Simulation summary

With r2SCAN molecular dynamics, we obtain for the recoil ejection of Al from the surface of H-modified Al(111) (29.0 H nm⁻² added to the bare surface) (kick along the outward normal to the Al atom, which has 6 Al-H and 1 Al-Al bonds to the surface and lies 1.93 Å below the highest atom, 0.83 nm² cell at 0 K) (remark: not checked against measurements) an estimated kinetic energy of outward center-of-mass motion of escaped AlH3 for a recoil of 6.317 eV of 0.15 eV, an estimated kinetic energy of outward center-of-mass motion of escaped AlH3 for a recoil of 6.504 eV of 0.57 eV and an estimated kinetic energy of outward center-of-mass motion of escaped AlH3 for a recoil of 10.84 eV of 5.57 eV.